DFT results

At the r2SCAN level, Ni-for-Co substitution at the Σ11 (113)[1-10] symmetric tilt grain boundary in cubic fluorite-type CoSi$_{2}$ (substituting for Co 1.3 Å from the boundary plane, one solute atom per 0.94 nm²) (remark: not checked against measurements) shows a segregation energy relative to a substitutional site in bulk CoSi$_{2}$ (negative = favorable segregation) of 0.24 eV. At the r2SCAN level, Cl substituting for Si at the coincidence interface of Si-terminated CoSi2(111) with bcc Ta(110) (substituting for Si 1.0 Å from the interface plane, one solute atom per 1.22 nm², matched at 5:8 surface cells, rotated by 24.7°, Ta strained by 0.5% and -1.5%) (remark: not checked against measurements; an idealized interface, with no sites tried inside the Ta) shows a segregation energy relative to a substitutional site in bulk CoSi$_{2}$ (negative = favorable segregation) of -0.65 eV. According to r2SCAN, P_Si at the CoSi$_{2}$(111) (Si-terminated)/TaN(0001) (WC-type, Ta-terminated) coincidence interface (substituting on the most open Si site, one solute atom per 0.86 nm², matched at 7:12 surface cells, rotated by 10.9°, TaN strained by -2.2% and -2.2%) (remark: not checked against measurements; an idealized interface, with no sites tried inside the TaN) has a segregation energy relative to a substitutional site in bulk CoSi$_{2}$ (negative = favorable segregation) of -0.55 eV. According to r2SCAN, arsenic substituted for silicon at the coincidence interface between silicon-terminated CoSi$_{2}$(111) and beta-Si$_{3}$N$_{4}$(0001) (substituting for Si 0.7 Å from the interface plane, one solute atom per 0.49 nm², matched at 4:1 surface cells, rotated by 0°, Si3N4 strained by -1.2% and -1.2%) (remark: not checked against measurements; an idealized interface, with no sites tried inside the Si3N4) has a segregation energy relative to a substitutional site in bulk CoSi$_{2}$ (negative = favorable segregation) of 0.38 eV. According to r2SCAN, substitutional Sb on the Si site at the Si-terminated CoSi$_{2}$(111)/Ru(0001) coincidence interface (substituting on the most compressed Si site, one solute atom per 0.86 nm², matched at 7:13 surface cells, rotated by 5.2°, Ru strained by 2% and 2%) (remark: not checked against measurements; an idealized interface, with no sites tried inside the Ru) has a segregation energy relative to a substitutional site in bulk CoSi$_{2}$ (negative = favorable segregation) of 0.48 eV. At the r2SCAN level, Cl substituting for Co at the coincidence interface of Si-terminated CoSi2(111) with N-terminated wurtzite AlN(000-1) (substituting for Co 1.2 Å from the interface plane, one solute atom per 1.10 nm², matched at 9:13 surface cells, rotated by 13.9°, AlN strained by 0.7% and 0.7%) (remark: not checked against measurements; an idealized interface, with no sites tried inside the AlN) shows a segregation energy relative to a substitutional site in bulk CoSi$_{2}$ (negative = favorable segregation) of -1.28 eV. At the r2SCAN level, S substituting for Co at the coincidence interface of Si-terminated CoSi2(111) with Ti(0001) (one solute atom per 0.86 nm², matched at 7:12 surface cells, rotated by 10.9°, Ti strained by -2.2% and -2.2%) (remark: not checked against measurements; an idealized interface, with no sites tried inside the Ti; the partner has distorted; a lower, rearranged form isn't counted; the host has moments that may be an artifact; the interface was relaxed in a higher electronic state) shows a lowest segregation energy, referenced to a substitutional site in bulk CoSi$_{2}$ (negative values favour segregation) of -0.04 eV. At the r2SCAN level, Co substituting for Si at the coincidence interface of Si-terminated CoSi2(111) with Si-terminated 3C-SiC(111) (one antisite atom per 1.10 nm², matched at 9:13 surface cells, rotated by 13.9°, SiC strained by 1.5% and 1.5%) (remark: not checked against measurements; an idealized interface, with no sites tried inside the SiC) shows a lowest segregation energy, referenced to a substitutional site in bulk CoSi$_{2}$ (negative values favour segregation) of -0.29 eV. According to r²SCAN+rVV10, Cl substituting for Si at the coincidence interface of Si-terminated CoSi2(111) with two sheets of graphene (one solute atom per 1.10 nm², matched at 3:7 surface cells, rotated by 10.9°, graphene strained by 0.1% and 0.1%) (remark: not checked against measurements; an idealized interface, with no sites tried inside the graphene) has a lowest segregation energy, referenced to a substitutional site in bulk CoSi$_{2}$ (negative values favour segregation) of -3.43 eV.